Calculated properties

O6 Se2 Ti1 in P2_1/c, tantalum substituting for titanium (Ta_Ti), 1 of 4 replaced; GGA-PBE (remark: doubtful); net magnetic moment of the simulation cell (spin only): 1 μ_B
Al1 As6 B5 in Pm, neutral arsenic vacancy defect (Vac_As) (site 4 of 6), simulation box of 24 atoms; HSEsol (remark: doubtful); net magnetic moment of the simulation cell (spin only): 0.000 μ_B; maximum local spin moment: 0.000 μ_B
H4 K4 Ni1 Pt1 in P4/mmm, neutral potassium vacancy defect (Vac_K) (5-fold site), simulation box of 30 atoms; GGA-PBEsol; net magnetic moment of the simulation cell (spin only): 0.997 μ_B; maximum local spin moment: 0.407 μ_B
In1 O3 Y1 in R32, nitrogen substituting for oxygen (N_O) (site 1 of 2), 1 of 18 replaced; GGA-PBE; net magnetic moment of the simulation cell (spin only): 1 μ_B; maximum local spin moment: 0.650 μ_B
ordered InP0.4As0.2Sb0.4 in Cm, neutral indium vacancy defect (Vac_In) (next to 1 P and 3 Sb), simulation box of 30 atoms; DFT-LDA (remark: doubtful); net magnetic moment of the simulation cell (spin only): 0.459 μ_B; maximum local spin moment: 0.080 μ_B
Ge1 N4 Si2 in Cc, neutral silicon vacancy defect (Vac_Si) (site 1 of 2), simulation box of 28 atoms; GGA-PBE; net magnetic moment of the simulation cell (spin only): 4 μ_B; maximum local spin moment: 0.583 μ_B
Ba3 Mn2 O8 in R-3m, neutral oxygen vacancy defect (Vac_O) (5-fold site), simulation box of 26 atoms; r²SCAN; net magnetic moment of the simulation cell (spin only): 10 μ_B
ordered Ge0.25Si0.75 in P3m1, arsenic substituting for germanium (As_Ge) (next to 1 Ge and 3 Si), 1 of 9 replaced; PBE0 (remark: doubtful); net magnetic moment of the simulation cell (spin only): 0.500 μ_B; maximum local spin moment: 0.020 μ_B
rutile SnO2, neutral tin vacancy defect (Vac_Sn), simulation box of 24 atoms; PBE+D3; net magnetic moment of the simulation cell (spin only): 4 μ_B; maximum local spin moment: 0.677 μ_B
ordered GaTe0.5Se0.5, neutral gallium on the selenium site (Ga_Se) in a sheet, simulation box of 36 atoms; PBE+D3(BJ); net magnetic moment of the simulation cell (spin only): 1 μ_B; maximum local spin moment: 0.295 μ_B
cubic InN, neutral indium vacancy defect (Vac_In), simulation box of 32 atoms; SCAN; net magnetic moment of the simulation cell (spin only): 3.074 μ_B; maximum local spin moment: 0.499 μ_B
CdZnTe2 in P3m1, Mn substituting for Zn, under +2% of biaxial strain in the (0001) plane, 25% Mn; DFT-LDA; net magnetic moment of the simulation cell (spin only): 5 μ_B; maximum local spin moment: 4.150 μ_B
ordered Zr0.5Ti0.5O2 in Pmma, niobium substituting for titanium (Nb_Ti), Nb doping level: 12.5%; GGA-PBE (remark: doubtful); net magnetic moment of the simulation cell (spin only): 0.097 μ_B; maximum local spin moment: 0.021 μ_B
AlBN2 in P-4m2, Pb substituting for Al, 1 in 8; r²SCAN; net magnetic moment of the simulation cell (spin only): 1 μ_B; maximum local spin moment: 0.156 μ_B
Lu1 O1 Rb1 S1 in R3m, neutral rubidium self-interstitial (Rb_i), simulation box of 28 atoms; r2SCAN+rVV10; net magnetic moment of the simulation cell (spin only): 0.910 μ_B; maximum local spin moment: 0.025 μ_B
ordered Ba0.5Sr0.5TiO3 in I4mm, neutral oxygen vacancy defect (Vac_O) (5-fold site), simulation box of 30 atoms; GGA-PBEsol (remark: doubtful: the moment doesn't fit the electron count, so bands are partly filled on this k-mesh); net magnetic moment of the simulation cell (spin only): 0.993 μ_B; maximum local spin moment: 0.171 μ_B